Relaxed structures from a DFT study of interstitial Al in MgZnSe2 (P-4m2)

They can include metastable forms and reference structures, such as a clean host or a free molecule. Learned potentials proposed many of the starting structures, and made any amorphous part.

A periodic cell (AlMg12Se24Zn12, charge +1), relaxed in r2SCAN+rVV10:
49
Lattice="-4.0806 -8.1612 -5.8158 4.0806 -8.1612 5.8158 -8.1612 4.0806 5.8158" pbc="T T T"
Zn -6.19 -6.896 -2.871
Zn -2.095 -10.162 -2.847
Se -2.041 -3.978 -1.583
Se -2.058 -12.205 -1.495
Se -2.093 -8.064 -1.541
Se -6.202 -8.682 -1.429
Se -6.082 -5.067 -1.032
Mg -4.173 -7.94 -0.074
Mg -4.092 -12.065 -0.014
Mg -8.216 -8.145 0.078
Mg -8.191 -4.131 0.112
Mg -3.971 -4.109 0.06
Se 0.25 -9.959 1.337
Se -4.222 -9.975 1.414
Se 0.001 -6.025 1.502
Se -8.153 -2.005 1.5
Se -4.065 -2.003 1.453
Se 0.002 -1.978 1.503
Se -0.105 -14.166 1.604
Se -4.002 -6.096 1.642
Se -8.213 -6.141 1.654
Zn -1.973 -10.015 2.422
Al -1.969 -12.444 2.55
Zn -2.042 -2.374 2.803
Zn -6.149 -10.097 2.912
Zn -1.969 -6.28 2.949
Zn -6.101 -6.079 2.928
Zn 2.018 -6.059 2.886
Zn -10.165 -1.96 2.915
Zn -6.086 -1.976 2.852
Se -1.965 -8.352 4.239
Se -6.057 -3.988 4.213
Se -6.056 -12.152 4.298
Se -6.091 -8.11 4.32
Se 2.102 -8.08 4.282
Se -2.02 -4.266 4.317
Se -6.09 0.051 4.263
Mg -8.111 -3.867 5.665
Mg -8.124 -12.162 5.805
Mg -4.012 -8.147 5.766
Mg 0.062 -8.118 5.758
Mg -8.144 -8.003 5.776
Mg -4.078 -4.042 5.807
Mg -8.148 0.082 5.769
Se -3.972 -6.102 7.304
Se 0.107 -6.015 7.4
Se -4.104 -2.037 7.375
Zn -6.001 -6.002 8.68
Zn -2.03 -6.05 8.776

A periodic cell (AlMg12Se24Zn12, charge +1), relaxed in r2SCAN+rVV10:
49
Lattice="-4.0806 -8.1612 -5.8158 4.0806 -8.1612 5.8158 -8.1612 4.0806 5.8158" pbc="T T T"
Mg -3.998 -8.175 -5.646
Zn -6.213 -6.109 -2.941
Zn -2.129 -10.376 -2.755
Zn -2.022 -6.114 -2.817
Se -6.429 -8.246 -1.737
Se -1.935 -12.296 -1.317
Se -2.062 -8.006 -1.17
Se -2.072 -4.194 -1.225
Mg -4.476 -8.408 -0.248
Mg -4.435 -3.889 -0.211
Mg -4.091 -12.255 0.041
Mg -8.224 -8.134 0.092
Mg -8.201 -4.089 0.082
Mg 0.109 -4.097 0.21
Al -2.607 -6.186 0.659
Se -4.985 -6.155 0.885
Se -4.052 -10.153 1.479
Se -4.215 -2.085 1.492
Se -8.192 -2.036 1.604
Se 0.019 -14.286 1.675
Se 0.101 -10.217 1.67
Se -8.344 -6.094 1.677
Se 0.566 -6.131 1.663
Se -0.034 -2.043 1.7
Zn -2.041 -10.057 2.849
Zn -1.61 -6.103 2.854
Zn -2.2 -2.18 2.857
Zn -5.97 -10.221 2.984
Zn -6.26 -6.151 3.02
Zn -6.164 -2.035 2.987
Zn 2.108 -10.146 3.055
Se -2.303 -12.136 4.098
Se -6.05 -8.171 4.349
Se -2.007 -8.092 4.278
Se -6.063 -4.108 4.318
Se -2.013 -4.146 4.285
Se -6.133 -12.242 4.365
Se -6.169 0.004 4.353
Se 2.135 -8.185 4.479
Mg -0.015 -8.157 5.846
Mg -4.009 -8.15 5.867
Mg -4.021 -4.131 5.87
Mg -8.027 -8.169 5.963
Mg -7.96 -4.082 5.998
Se -0.089 -6.123 7.338
Se -4.086 -6.151 7.447
Se -3.839 -2.052 7.358
Zn -2.042 -6.119 8.812
Zn -5.688 -2.084 8.916

A periodic cell (AlMg24Se48Zn24, charge -1), relaxed in r2SCAN+rVV10:
97
Lattice="0 8.1612 11.6317 8.1612 -12.2419 0 8.1612 12.2419 0" pbc="T T T"
Mg 0.023 0.032 0.007
Mg 12.225 0.044 0.04
Mg 8.16 8.166 0.02
Mg 8.426 3.903 0.381
Se 7.516 1.677 1.284
Se 8.169 -10.185 1.522
Se 8.148 -6.164 1.537
Se 8.138 -2.169 1.539
Se 4.071 -2.002 1.509
Se 12.263 -2.047 1.505
Se 3.871 2.063 1.485
Se 12.403 2.069 1.541
Se 4.056 6.138 1.509
Se 12.236 6.133 1.519
Se 8.155 10.237 1.518
Se 8.142 6.174 1.596
Zn 10.469 3.58 2.376
Zn 6.107 -6.141 2.933
Zn 10.192 -6.131 2.91
Zn 6.091 -2.053 2.921
Zn 10.218 -2.143 2.873
Zn 14.349 2.031 2.932
Zn 1.949 2.108 2.95
Zn 6.057 6.173 2.924
Zn 10.191 6.456 2.933
Zn 6.124 10.221 2.918
Zn 10.193 10.386 2.886
Zn 5.771 2.012 2.984
Al 8.842 1.997 3.334
Se 10.177 -0.079 4.153
Se 6.095 -4.098 4.31
Se 10.194 -4.124 4.312
Se 6.037 -0.04 4.332
Se 14.28 -0.003 4.319
Se 2.014 0.098 4.341
Se 2.031 4.113 4.327
Se 6.046 4.11 4.257
Se 14.361 4.073 4.324
Se 6.105 8.191 4.317
Se 10.182 8.434 4.333
Se 10.499 4.767 4.642
Mg 8.291 3.835 5.526
Mg 8.145 -4.067 5.832
Mg 12.174 0.031 5.758
Mg 8.177 0.101 5.757
Mg 4.07 4.071 5.838
Mg 8.149 8.106 5.848
Mg 12.213 8.124 5.837
Mg 4.07 8.189 5.844
Mg 4.033 -0.032 5.887
Mg 0.032 4.093 5.882
Mg 8.139 12.219 5.862
Mg 12.463 4.146 6.006
Se 8.163 5.973 7.229
Se 8.162 -1.99 7.3
Se 4.041 6.115 7.317
Se 4.086 10.256 7.339
Se 8.158 -6.095 7.38
Se 4.085 2.034 7.37
Se 12.279 2.012 7.379
Se 8.192 2.052 7.382
Se 8.152 10.169 7.362
Se 12.229 10.165 7.382
Se 8.167 14.271 7.373
Se 12.316 6.188 7.49
Zn 6.143 6.074 8.592
Zn 6.14 -2.036 8.707
Zn 10.194 -2.022 8.694
Zn 10.221 2.044 8.747
Zn 6.149 2.051 8.727
Zn 2.043 6.125 8.744
Zn 10.157 6.093 8.678
Zn 14.334 6.166 8.84
Zn 10.177 10.184 8.756
Zn 6.127 10.264 8.768
Zn 6.156 14.197 8.806
Zn 10.2 14.248 8.756
Se 6.053 8.099 9.964
Se 6.165 0.007 10.08
Se 10.243 -0.005 10.113
Se 2.032 4.075 10.117
Se 6.106 4.092 10.09
Se 10.196 4.081 10.113
Se 10.187 8.126 10.116
Se 2.041 8.18 10.092
Se 10.206 12.214 10.138
Se 6.14 16.302 10.119
Se 14.295 8.213 10.162
Se 6.294 12.227 10.244
Mg 8.07 7.881 11.479
Mg 8.19 -0.013 11.616
Mg 8.142 3.997 11.61
Mg 4.084 4.103 11.624
Mg 12.249 4.09 11.61
Mg 4.108 8.188 11.596
Mg 12.293 12.218 11.596
Mg 4.146 12.26 11.61

A periodic cell (AlMg24Se48Zn24, charge -1), relaxed in r2SCAN+rVV10:
97
Lattice="0 8.1612 11.6317 8.1612 -12.2419 0 8.1612 12.2419 0" pbc="T T T"
Mg 8.195 -4.127 0.011
Mg 12.278 -4.136 0.02
Mg 12.266 -0.032 0.035
Mg 8.169 4.06 0.001
Mg 8.179 8.178 0.017
Mg 8.207 -0.052 0.056
Mg 12.209 4.075 0.06
Mg 7.938 -8.109 0.19
Se 4.1 5.967 1.394
Se 12.263 -2.08 1.541
Se 4.09 -1.993 1.46
Se 8.163 2.02 1.535
Se 8.216 6.1 1.484
Se 12.259 6.137 1.546
Se 8.161 10.253 1.508
Se 8.123 -10.242 1.557
Se 8.184 -2.089 1.558
Se 4.056 2.04 1.554
Se 12.238 2.015 1.552
Se 8.104 -6.064 1.662
Zn 10.271 -6.156 2.834
Zn 6.113 6.059 2.768
Zn 10.238 -2.072 2.934
Zn 6.107 -2.033 2.878
Zn 2.027 2.03 2.912
Zn 6.1 2.042 2.888
Zn 10.197 1.991 2.934
Zn 10.213 6.107 2.909
Zn 10.223 10.214 2.861
Zn 6.126 10.257 2.945
Zn 6.085 -6.074 3.004
Zn 14.253 1.946 2.99
Se 6.214 8.082 4.136
Se 10.239 -4.134 4.288
Se 6.124 -4.027 4.33
Se 6.077 0.007 4.254
Se 10.194 -0.045 4.312
Se 2.057 4.079 4.273
Se 6.139 4.08 4.262
Se 10.214 4.06 4.289
Se 14.268 4.058 4.289
Se 10.222 8.167 4.253
Se 10.159 12.227 4.281
Se 14.103 -0.025 4.425
Mg 4.199 7.858 5.642
Mg 8.165 -8.159 5.774
Mg 8.196 -4.047 5.838
Mg 4.049 -0.041 5.79
Mg 8.107 -0.035 5.772
Mg 4.104 3.97 5.784
Mg 8.164 4.08 5.795
Mg 12.248 4.053 5.824
Mg 8.166 8.165 5.769
Mg 12.234 8.165 5.809
Mg 8.09 12.237 5.781
Mg 11.956 -0.203 6.2
Se 4.734 9.818 7.074
Se 8.151 -6.136 7.303
Se 8.006 -2.025 7.343
Se 4.106 1.97 7.343
Se 8.174 2.037 7.328
Se 4.107 5.977 7.337
Se 8.186 6.134 7.311
Se 12.25 6.124 7.319
Se 8.373 10.203 7.286
Se 12.231 10.189 7.328
Se 8.202 14.286 7.301
Se 12.261 2.071 7.403
Zn 9.922 -0.536 8.198
Zn 6.054 -2.059 8.736
Zn 6.145 1.999 8.742
Zn 2.025 6.018 8.684
Zn 6.157 6.078 8.704
Zn 14.288 6.123 8.711
Zn 10.218 6.273 8.698
Zn 6.191 14.313 8.706
Zn 10.217 14.257 8.708
Zn 10.219 2.345 8.754
Zn 6.474 10.138 8.785
Zn 10.289 10.254 8.76
Al 3.431 10.147 9.127
Se 2.058 8.089 9.948
Se 6.205 12.25 10.046
Se 6.046 -0.028 10.134
Se 2.054 4.028 10.109
Se 6.157 4.043 10.108
Se 14.311 4.092 10.108
Se 10.233 4.325 10.146
Se 6.208 8.088 10.13
Se 14.281 8.142 10.115
Se 10.23 8.239 10.143
Se 10.213 12.259 10.131
Se 9.903 0.643 10.449
Mg 3.964 11.972 11.323
Mg 4.062 8.261 11.543
Mg 4.101 4.088 11.625
Mg 0.06 8.189 11.557

A periodic cell (AlMg12Se24Zn12, charge -1), relaxed in r2SCAN+rVV10:
49
Lattice="-4.0806 -8.1612 -5.8158 4.0806 -8.1612 5.8158 -8.1612 4.0806 5.8158" pbc="T T T"
Mg -4.044 -8.206 -5.723
Zn -6.146 -6.163 -2.947
Al -2.877 -6.081 -1.805
Se -2.239 -8.644 -1.555
Se -6.185 -8.21 -1.575
Se -6.167 -4.09 -1.627
Se -2.234 -3.587 -1.573
Se -2.034 -12.335 -1.417
Mg -0.213 -4.289 -0.214
Mg -8.16 -4.182 -0.081
Mg -0.271 -8.031 -0.049
Mg -4.158 -7.899 -0.01
Mg -4.153 -4.29 -0.025
Mg -4.107 -12.153 0.053
Mg -0.027 -12.27 0.17
Se -7.852 -2.088 1.274
Se 0.027 -2.229 1.393
Se -4.16 -10.064 1.521
Se -0.082 -10.081 1.469
Se -8.152 -6.186 1.496
Se -3.939 -2.127 1.45
Se -0.069 -6.094 1.611
Se 0.092 -14.337 1.661
Se -4.205 -6.082 1.817
Zn -10.222 -6.43 2.796
Zn -5.887 -2.004 2.798
Zn -6.16 -10.177 2.915
Zn -2.106 -10.155 2.886
Zn 1.992 -6.093 2.945
Zn -1.925 -2.076 2.853
Zn -2.073 -6.078 3.01
Zn -6.252 -6.122 3.082
Zn -8.582 -2.205 3.585
Se -6.183 0.004 4.216
Se -6.161 -12.241 4.279
Se -2.046 -8.147 4.316
Se -6.269 -3.987 4.313
Se -6.211 -8.195 4.392
Se 2.08 -8.039 4.357
Se -2.062 -4.022 4.35
Mg 0.003 -8.197 5.814
Mg -4.104 -8.11 5.804
Mg -4.16 -4.005 5.78
Mg -4.134 -0.031 5.752
Se -0.041 -6.115 7.307
Se -4.122 -6.045 7.282
Se -4.142 -2.009 7.352
Zn -6.191 -5.8 8.605
Zn -2.079 -6.091 8.677

A periodic cell (AlMg24Se48Zn24, atomic moments summing to 0.4 μB), relaxed in r2SCAN+rVV10 with forces of up to 0.11 eV/Å left:
97
Lattice="0 8.1612 11.6317 8.1612 -12.2419 0 8.1612 12.2419 0" pbc="T T T"
Mg 8.152 4.054 0.002
Mg 8.139 8.155 0.012
Mg 4.12 -4.043 0.081
Mg 8.006 -0.168 0.212
Se 8.9 -2.414 1.122
Se 8.136 -10.254 1.516
Se 8.2 -6.253 1.491
Se 12.448 -2.021 1.505
Se 3.849 -1.935 1.53
Se 12.229 2.031 1.511
Se 4.011 2.132 1.515
Se 8.167 6.114 1.523
Se 12.27 6.109 1.539
Se 4.087 6.16 1.505
Se 8.16 10.196 1.514
Se 8.141 2.037 1.56
Al 5.828 -0.71 2.428
Zn 7.162 -2.608 2.776
Zn 6.165 -6.309 2.881
Zn 10.227 -6.156 2.891
Zn 10.499 -2.127 2.934
Zn 10.203 2.041 2.902
Zn 14.257 1.976 2.89
Zn 1.989 2.057 2.917
Zn 6.072 2.346 2.867
Zn 10.208 6.115 2.9
Zn 6.129 6.253 2.887
Zn 6.219 10.219 2.948
Zn 10.073 10.217 3.002
Se 10.136 -0.062 4.231
Se 6.277 -4.318 4.287
Se 10.282 -4.139 4.317
Se 14.259 -0.013 4.312
Se 14.292 3.97 4.306
Se 2.031 4.077 4.309
Se 10.203 4.072 4.29
Se 6.103 4.281 4.321
Se 10.231 8.148 4.306
Se 6.168 8.211 4.335
Se 10.101 12.275 4.329
Se 5.864 0.506 4.531
Mg 8.066 -0.021 5.733
Mg 12.336 8.172 5.743
Mg 12.182 -0.055 5.765
Mg 4.067 4.065 5.842
Mg 8.157 4.086 5.818
Mg 12.242 4.086 5.817
Mg 8.162 16.299 5.84
Mg 8.254 -4.172 5.868
Mg 4.14 8.121 5.863
Mg 8.207 8.141 5.856
Mg 8.09 12.262 5.881
Mg 3.858 0.048 5.98
Se 8.127 -2.054 7.271
Se 8.132 2.006 7.294
Se 12.295 1.985 7.255
Se 12.262 6.15 7.315
Se 4.077 10.187 7.335
Se 12.22 10.165 7.335
Se 8.196 -6.177 7.398
Se 4.007 2.093 7.439
Se 4.089 6.091 7.38
Se 8.175 6.105 7.368
Se 8.162 10.197 7.356
Se 8.16 14.292 7.401
Zn 10.243 1.968 8.563
Zn 6.111 -2.063 8.695
Zn 10.172 -2.05 8.668
Zn 6.117 2.021 8.723
Zn 6.135 6.106 8.741
Zn 14.276 6.102 8.72
Zn 10.223 6.164 8.738
Zn 6.125 10.182 8.726
Zn 6.105 14.276 8.742
Zn 2.067 6.107 8.771
Zn 10.184 10.143 8.762
Zn 10.164 14.319 8.829
Se 10.316 3.988 9.906
Se 10.182 -0.011 10.033
Se 6.109 -0.031 10.087
Se 6.123 4.055 10.128
Se 14.269 4.071 10.111
Se 6.117 8.142 10.101
Se 2.011 8.192 10.078
Se 14.264 8.154 10.088
Se 6.106 12.227 10.111
Se 10.191 12.218 10.116
Se 2.064 4.107 10.202
Se 10.099 8.152 10.178
Mg 8.296 3.758 11.385
Mg 8.165 -0.101 11.581
Mg 12.2 4.112 11.611
Mg 16.305 8.133 11.608
Mg 4.058 8.245 11.591
Mg 12.206 8.162 11.603
Mg 12.235 12.241 11.625
Mg 4.038 12.303 11.582

A periodic cell (AlMg12Se24Zn12, atomic moments summing to 0.4 μB), relaxed in r2SCAN+rVV10 with forces of up to 0.18 eV/Å left:
49
Lattice="-4.0806 -8.1612 -5.8158 4.0806 -8.1612 5.8158 -8.1612 4.0806 5.8158" pbc="T T T"
Zn -2.114 -6.154 -2.903
Zn -6.227 -5.935 -2.897
Se -2.107 -4.105 -1.551
Se -1.968 -12.359 -1.484
Se -6.141 -3.951 -1.513
Se -2.044 -8.121 -1.436
Se -6.547 -7.611 -1.174
Mg -4.285 -8.324 -0.181
Mg -8.187 -4.149 -0.01
Mg -4.105 -4.134 0.019
Mg 0.024 -0.173 0.058
Se 0.673 -2.37 1.215
Se -4.028 -6.245 1.427
Se -4.277 -2.018 1.436
Se 0.004 -10.297 1.506
Se -4.102 -10.236 1.513
Se 0.09 -6.256 1.527
Se -8.296 -2.088 1.489
Se -0.096 -14.444 1.591
Se -8.035 -6.032 1.709
Zn -2.015 -6.254 2.787
Zn -6.266 -2.145 2.83
Zn -6.106 -10.231 2.917
Zn -2.048 -10.166 2.858
Zn -5.945 -6.173 2.927
Zn -2.591 -1.105 2.889
Zn -9.957 -6.114 3.138
Al -0.595 -2.302 3.279
Se -2.083 -8.18 4.249
Se -1.966 -4.253 4.183
Se -6.192 -0.104 4.151
Se -6.142 -12.286 4.269
Se 2.066 -8.254 4.333
Se -6.108 -8.212 4.307
Se -6.053 -4.114 4.279
Mg -0.054 -8.152 5.731
Mg -8.196 -0.287 5.664
Mg -4.078 -8.191 5.822
Mg -8.09 -4.188 5.805
Mg -3.992 -4.05 5.758
Mg 0.017 -4.109 5.804
Mg -8.109 -8.314 5.877
Mg -4.507 0.143 6.058
Se -4.098 -6.107 7.286
Se -0.044 -6.148 7.309
Se -4.057 -2.036 7.32
Zn -2.087 -6.154 8.694
Zn -6.116 -6.147 8.692
Zn -6.037 -2.149 8.748

A periodic cell (AlMg24Se48Zn24, atomic moments summing to 0.4 μB), relaxed in r2SCAN+rVV10:
97
Lattice="0 8.1612 11.6317 8.1612 -12.2419 0 8.1612 12.2419 0" pbc="T T T"
Mg 8.152 -8.23 0.01
Mg 8.153 -4.107 0.005
Mg 8.174 12.162 0.022
Mg 12.334 -4.049 0.085
Se 8.533 9.973 1.325
Se 8.198 -6.158 1.498
Se 4.21 -2.052 1.478
Se 8.144 -2.066 1.51
Se 12.125 -1.922 1.517
Se 4.074 2.023 1.495
Se 8.153 1.967 1.509
Se 12.184 2.106 1.469
Se 8.237 5.982 1.492
Se 4.125 6.083 1.516
Se 12.284 6.143 1.484
Se 8.121 -10.269 1.554
Zn 14.209 2.379 2.817
Zn 6.186 5.846 2.825
Zn 10.236 -6.154 2.89
Zn 6.157 -5.982 2.862
Zn 10.12 -2.051 2.916
Zn 6.166 -2.035 2.927
Zn 6.111 1.942 2.878
Zn 2.05 2.013 2.891
Zn 10.179 2.017 2.918
Zn 10.273 6.04 2.885
Zn 10.427 10.147 2.931
Zn 13.72 -1.077 3.189
Al 7.429 9.781 3.512
Se 10.256 -4.108 4.265
Se 6.182 -4.029 4.312
Se 2.008 -0.029 4.255
Se 6.079 -0.035 4.31
Se 10.107 -0.021 4.309
Se 6.154 3.919 4.298
Se 10.24 4.032 4.304
Se 2.056 4.053 4.272
Se 14.309 4.307 4.287
Se 6.259 7.762 4.324
Se 10.313 8.069 4.284
Se 13.926 0.8 4.65
Mg 7.964 12.07 5.587
Mg 8.228 -4.124 5.816
Mg 4.027 -0.052 5.808
Mg 4.097 4.044 5.793
Mg 8.193 4.03 5.825
Mg 12.287 4.025 5.823
Mg 4.159 8.131 5.757
Mg 12.319 8.093 5.849
Mg 8.177 16.268 5.806
Mg 8.089 -0.028 5.856
Mg 8.288 8.091 5.869
Mg 11.958 0.104 6.035
Se 8.153 14.165 7.24
Se 8.195 -6.165 7.335
Se 8.163 -2.089 7.346
Se 4.113 1.994 7.296
Se 4.117 6.106 7.301
Se 4.085 10.167 7.302
Se 8.132 10.178 7.32
Se 12.25 10.156 7.34
Se 8.197 2.011 7.377
Se 8.235 6.045 7.374
Se 12.296 6.067 7.372
Se 12.168 2.116 7.514
Zn 10.191 14.224 8.586
Zn 6.121 -2.086 8.739
Zn 10.21 -2.087 8.711
Zn 6.131 2.008 8.699
Zn 2.08 6.095 8.691
Zn 6.16 6.088 8.69
Zn 14.339 6.076 8.742
Zn 6.119 10.173 8.705
Zn 10.18 10.195 8.673
Zn 6.171 14.25 8.692
Zn 10.264 6.068 8.757
Zn 10.157 2.069 8.868
Se 2.117 4.002 9.98
Se 10.195 12.23 10.038
Se 10.187 -0.057 10.118
Se 6.133 -0.035 10.092
Se 6.148 4.049 10.072
Se 2.043 8.123 10.099
Se 6.124 8.129 10.071
Se 14.297 8.116 10.133
Se 10.182 8.16 10.051
Se 6.122 12.209 10.084
Se 6.167 16.278 10.122
Se 10.251 4.104 10.228
Mg 8.273 16.094 11.5
Mg 4.093 4.084 11.574
Mg 8.165 8.113 11.595
Mg 4.098 8.153 11.6
Mg 12.196 8.225 11.572
Mg 8.177 12.127 11.574
Mg 4.081 12.224 11.599
Mg 12.219 12.29 11.56

A periodic cell (AlMg12Se24Zn12, atomic moments summing to 0.4 μB), relaxed in r2SCAN+rVV10 with forces of up to 0.19 eV/Å left:
49
Lattice="-4.0806 -8.1612 -5.8158 4.0806 -8.1612 5.8158 -8.1612 4.0806 5.8158" pbc="T T T"
Al -4.635 -6.328 -2.579
Se -6.027 -8.264 -1.63
Se -2.021 -12.326 -1.449
Se -1.954 -8.282 -1.449
Se -2.053 -4.037 -1.405
Se -6.565 -3.548 -1.136
Mg -8.054 -8.079 -0.055
Mg -4.287 -4.186 -0.128
Mg -4.062 -8.163 0.003
Mg 0.009 -12.424 0.107
Mg 0.059 -8.32 0.101
Mg -8.638 -3.883 0.285
Se 0.751 -14.631 1.209
Se -4.136 -10.193 1.526
Se -0.003 -6.21 1.534
Se -8.14 -6.076 1.522
Se -4.115 -6.127 1.527
Se 0.101 -2.171 1.548
Se -4.014 -2.118 1.461
Se -0.118 -10.363 1.636
Se -8.011 -1.908 1.747
Zn -1.993 -2.132 2.816
Zn -2.546 -13.291 2.861
Zn -6.187 -10.198 2.906
Zn 1.952 -10.23 2.942
Zn -6.113 -6.122 2.938
Zn -2.065 -6.069 2.877
Zn -2.17 -10.007 2.978
Zn -10.105 -6.235 2.957
Zn -5.925 -2.064 2.967
Zn -9.92 -2.041 3.193
Se -6.202 -12.319 4.158
Se -6.161 -8.17 4.301
Se 1.965 -8.169 4.282
Se -2.073 -8.007 4.339
Se -6.107 -4.107 4.337
Se -2.082 -4.072 4.264
Se -6.049 0 4.303
Mg -8.203 3.787 5.672
Mg -4.126 -8.19 5.84
Mg -4.075 -4.07 5.845
Mg -0.064 -4.038 5.765
Mg -8.086 -0.104 5.828
Mg -0.026 -8.172 5.86
Se -4.232 -6.127 7.33
Se -0.197 -6.066 7.283
Se -4.102 -1.978 7.296
Zn -2.195 -6.201 8.656
Zn -6.116 -2.048 8.706

A periodic cell (AlMg12Se24Zn12, charge +3), relaxed in HSE06:
49
Lattice="-4.0806 -8.1612 -5.8158 4.0806 -8.1612 5.8158 -8.1612 4.0806 5.8158" pbc="T T T"
Zn -2.066 -10.202 -2.896
Zn -6.376 -6.143 -2.742
Zn -2.03 -6.129 -2.723
Se -6.102 -8.199 -1.564
Se -6.035 -4.085 -1.562
Se -2.096 -12.239 -1.549
Se -2.047 -8.19 -1.509
Se -2.01 -4.063 -1.514
Mg -0.173 -12.103 0.008
Mg -8.101 -8.187 -0.002
Mg -4.093 -8.165 -0.008
Mg -0.052 -8.139 0.048
Mg -7.984 -4.222 0.003
Mg -4.026 -4.135 0.01
Mg -0.003 -4.115 0.029
Mg -0.14 -0.161 -0.012
Se 0.119 -14.298 1.414
Se -8.252 -2.033 1.418
Se -4.061 -10.197 1.512
Se -4.052 -6.157 1.54
Se -0.007 -6.119 1.535
Se 0.008 -2.088 1.533
Se -4.073 -2.05 1.467
Se -0.013 -10.168 1.551
Se -8.16 -6.179 1.557
Zn -6.125 -10.201 2.723
Zn -6.093 -5.837 2.72
Zn -2.05 -10.168 2.908
Zn 1.992 -10.199 2.938
Zn -2.006 -6.1 2.933
Zn 2.012 -6.11 2.906
Zn -2.044 -2.084 2.862
Zn -5.815 -2.045 3.096
Se -2.02 -8.148 4.283
Se 2.011 -8.149 4.264
Se -6.16 -4.072 4.34
Se -2.087 -4.069 4.283
Se -6.107 0.002 4.327
Se -6.094 -12.132 4.408
Se -6.135 -8.277 4.417
Al -6.111 -10.202 5.822
Mg 0.007 -8.158 5.788
Mg -3.954 -7.985 5.822
Mg -4.074 -4.056 5.822
Mg -0.05 -4.027 5.764
Se -0.005 -6.085 7.288
Se -4.116 -2.033 7.339
Se -4.105 -6.049 7.396
Zn -2.03 -6.383 8.534

A periodic cell (AlMg12Se24Zn12, charge +1), relaxed in HSE06:
49
Lattice="-4.0806 -8.1612 -5.8158 4.0806 -8.1612 5.8158 -8.1612 4.0806 5.8158" pbc="T T T"
Zn -6.159 -6.116 -2.891
Zn -2.002 -10.511 -2.807
Zn -1.996 -5.77 -2.794
Se -2.013 -8.134 -1.551
Se -6.139 -8.156 -1.524
Se -6.111 -4.066 -1.537
Se -2.029 -12.415 -1.416
Se -2.053 -3.884 -1.391
Mg -8.205 -4.1 -0.138
Mg -4.111 -8.149 -0.027
Mg -4.142 -4.065 0.063
Mg 0.038 -4.036 0.056
Se -4.054 -10.184 1.462
Se -0.011 -10.2 1.487
Se -4.062 -6.137 1.508
Se -0.009 -6.116 1.498
Se -4.089 -2.022 1.547
Se 0.02 -14.283 1.59
Se -8.136 -6.135 1.563
Se -8.139 -2.053 1.565
Se -0.001 -1.993 1.596
Al -10.215 -4.054 1.719
Zn -6.124 -10.193 2.791
Zn -2.045 -10.192 2.879
Zn -6.065 -6.159 2.928
Zn -2.034 -6.133 2.907
Zn -2.084 -2.063 2.95
Zn -6.086 -2.01 2.96
Se -6.134 -12.258 4.091
Se -6.112 -8.218 4.268
Se -2.037 -8.176 4.276
Se 2.012 -8.163 4.273
Se -6.1 -4.094 4.268
Se -2.042 -4.106 4.3
Se -6.14 0.039 4.307
Mg -8.096 -8.18 5.834
Mg -4.078 -8.206 5.776
Mg -0.012 -8.182 5.803
Mg -8.093 -4.073 5.806
Mg -4.082 -4.107 5.803
Mg -0.04 -4.103 5.846
Mg -4.096 0.009 5.799
Se -4.113 -6.171 7.277
Se 0.013 -6.157 7.312
Se -4.105 -2.039 7.276
Zn -2.061 -6.167 8.622
Zn -6.127 -6.063 8.661
Zn -6.122 -2.097 8.664
Mg -4.062 -4.07 11.479

A periodic cell (AlMg12Se24Zn12, net moment 1 μB), relaxed in HSE06:
49
Lattice="-4.0806 -8.1612 -5.8158 4.0806 -8.1612 5.8158 -8.1612 4.0806 5.8158" pbc="T T T"
Zn -6.254 -6.037 -2.939
Zn -2.144 -5.846 -2.858
Se -6.217 -8.203 -1.754
Se -1.947 -12.338 -1.568
Se -6.299 -4.044 -1.497
Se -2.115 -3.875 -1.469
Se -2.444 -7.692 -1.245
Mg -4.035 -12.093 -0.082
Mg 0.005 -12.258 0.036
Mg -0.214 -8.129 -0.044
Mg -4.216 -4.054 -0.034
Mg -0.044 -4.027 0.014
Mg -4.604 -7.912 0.187
Mg -8.332 -4.276 0.19
Se -7.272 -6.472 1.092
Se -0.079 -10.164 1.475
Se -4.106 -10.081 1.468
Se 0.065 -6.098 1.481
Se -4.253 -2.02 1.483
Se -0.156 -1.975 1.513
Se -0.077 -14.259 1.552
Se -3.891 -5.958 1.634
Se -8.271 -2.109 1.583
Al -10.477 -4.763 2.449
Zn -8.955 -6.56 2.839
Zn -2.209 -2.119 2.806
Zn -6.091 -10.232 2.885
Zn -2.091 -10.189 2.909
Zn 1.973 -10.107 2.853
Zn -6.23 -2.026 2.92
Zn -1.87 -6.095 2.964
Zn -5.827 -6.102 3.079
Se -6.138 -12.26 4.272
Se -6.105 -8.2 4.333
Se -2.046 -8.155 4.301
Se 2.002 -8.144 4.295
Se -6.25 -4.062 4.34
Se -2.053 -4.047 4.315
Se -6.217 0.042 4.262
Mg -4.112 -0.256 5.599
Mg -8.18 -12.191 5.773
Mg -4.063 -8.255 5.846
Mg -0.025 -8.118 5.825
Mg -4.13 -4.15 5.788
Se -0.073 -6.008 7.238
Se -4.145 -6.172 7.301
Se -4.055 -2.123 7.303
Zn -2.086 -6.081 8.652
Zn -6.078 -2.101 8.687
